Calculated properties

[hybrid DFT (HSE06)] Sc3Ir2Cu (P4/mmm): theoretical VBM–CBM gap = 0.00 eV
[hybrid DFT (HSE06)] MoWGe₂, (112̄0) thin film, approximately 10 Å thick: theoretical VBM–CBM gap = 0.00 eV